DFT results

With r2SCAN, we obtain for Sc₄Bi₂N (I4/mmm, no. 139) an average volume per atom of 21.1 Å^3/atom.